Computed values

Compound, System, Method, Remark, Initial-state O 1s core-level binding energy shift relative to the O average in the defect-free film [eV], Defect-induced initial-state shift in the O 1s binding energy of the same atom [eV]
amorphous InGaZnO4 of low density (5.53 g/cm³), "O atom (bonded to 1 In and 3 Zn; 3.86 Å from the defect) at an O vacancy holding two H (charge 0; as two H on metals; the missing O was bonded to 2 In, 1 Ga and 1 Zn; nearest metals Ga at 1.7 Å, Zn at 2.1 Å, In at 2.5 Å, In at 2.8 Å and Ga at 2.9 Å)", r2SCAN, not checked against measurements; a learned potential made the glass; with the core hole its sign may differ, 0.50, -0.05